Crystal; Space group; System; Theory; Remark; Substitution energy E_sub [eV]
B2 CoFe; Pm-3m; Bi(Fe) defect, 1 out of 16; SevenNet-l3i5 (machine-learned potential); -; 0.87
In4NAs3; P21; Pb(In) defect (site 2 of 4), 1 out of 16; r2SCAN+SOC; doubtful: it includes the strain energy of another functional's geometry; 0.65
GeSi5; Pmn21; Ga(Ge) defect, 1 out of 4; DFT (LDA); -; 0.62
gamma-MnP4; -; Fe(Mn) defect (site 2 of 2), 1 out of 8; PET-OMat-S (machine-learned potential); -; 0.17
InGaBAs3; Imm2; Cd(In) defect, 1 out of 5; MACE-MPA-0 (machine-learned potential); -; -0.01
MoNi5; F-43m; Re(Mo) defect, 1 out of 4; DFT (LDA); doubtful: it includes the strain energy of another functional's geometry; 0.81
AlB2P2As; C2; Sb substituting for P (next to 2 Al and 2 B), 1 in 12; r2SCAN+rVV10; -; 1.63
RbScSe2O6; P63mc; F substituting for O (4-fold site), 1 in 24; DFT-PBEsol; -; -0.33
Y3GaN; R-3m; Si substituting for Ga, 1 in 7; DFT-PBEsol; -; 0.06
TaNb2MoS8; P-6m2; Sc(Ta) defect, 1 out of 4; PET-OMat-S (machine-learned potential); doubtful: it includes the strain energy of another functional's geometry; -0.22
SnSi5; P3m1; B(Si) defect (site 1 of 10), 1 out of 30; DFT (LDA); doubtful: it includes the strain energy of another functional's geometry; 0.13
Yb5Cu2Cd; Fmmm; Hf(Yb) defect (3-fold site), 1 out of 20; SevenNet-l3i5 (machine-learned potential); -; 1.26